hybrid DFT (HSE06) run on C on O's site with added H near the interface of amorphous SiO2 on amorphous InGaZnO4 (model 2), 1.7 Å into the amorphous SiO2 from interface 1 (remark: one site in one model; the passivant doesn't stay bonded at the defect) finished: largest atomic Hirshfeld spin population, on C, charge state +4 = 0.57 μ_B